Computed values

* CuN6O12PbTl2 (space group Fmmm): TM DOS near E$_{F}$ (about ±0.4 eV) 0.229 states/eV per atom, max. atomic spin moment m$_{s}$ 0.002 Bohr magnetons
* TaMo3S7Se (space group P3m1), As substituting for S (site 3 of 7), 1 in 28: v2-sregTM DOS near E$_{F}$ (about ±0.4 eV) 0.193 states/eV per atom
* D019 WIr$_{3}$, yttrium-for-tungsten substitution, 1 of 6 replaced: MS-PBEl DOS near E$_{F}$ (about ±0.4 eV) 0.456 states/eV per atom
* Au$_{3}$Ag$_{12}$Cu (space group #123), palladium-for-gold substitution (site 1 of 2), 1 of 6 replaced: DFT (PBEsol) DOS near E$_{F}$ (about ±0.4 eV) 0.294 states/eV per atom
* Ti2NbCN2 (space group I4/mmm), neutral C interstitial, 30-atom cell: DFT (PBEsol) DOS near E$_{F}$ (about ±0.4 eV) 0.349 states/eV per atom
* TaW$_{2}$MoN$_{4}$ (space group #187), oxygen-for-nitrogen substitution (next to 3 Mo and 3 W), 1 of 16 replaced: DFT (PBEsol) DOS near E$_{F}$ (about ±0.4 eV) 0.341 states/eV per atom
* CaZnSi (space group P63/mmc): hybrid DFT (HSE06) DOS near E$_{F}$ (about ±0.4 eV) 0.182 states/eV per atom
* Ge$_{6}$Si$_{5}$C (space group #6), phosphorus-for-germanium substitution (site 2 of 6), 1 of 12 replaced: DFT (r2SCAN) DOS near E$_{F}$ (about ±0.4 eV) 0.127 states/eV per atom
* Y$_{5}$Ge$_{3}$ (space group #193), cadmium-for-germanium substitution, 1 of 12 replaced: mTASK DOS near E$_{F}$ (about ±0.4 eV) 0.405 states/eV per atom
* In$_{3}$GaPSb$_{3}$ (space group #160), neutral interstitial gallium, 32-atom supercell: MS1 DOS near E$_{F}$ (about ±0.4 eV) 0.144 states/eV per atom
* B2 VRu (space group Pm-3m), Pd substituting for V, 12.5% Pd: DFT (r2SCAN) DOS near E$_{F}$ (about ±0.4 eV) 1.194 states/eV per atom
* Sn3Si4 (space group C2/m): HISS DOS near E$_{F}$ (about ±0.4 eV) 0.011 states/eV per atom